Simulation summary

gas-phase electron-impact dissociative ionization GaH2(NH2) + e⁻ → NH2⁺ + GaH2 + 2e⁻ by CCSD(T)//ωB97X-D3(BJ) (remark: not checked against measurements) -> thermochemical threshold at 0 K 15.17 eV
AlHCl on Al-terminated Al3Ti(110) by r²SCAN+rVV10//rev-vdW-DF2 (remark: the same calculation in rev-vdW-DF2 missed its lab check) -> formation energy relative to Al(s) and HCl(g) -2.00 eV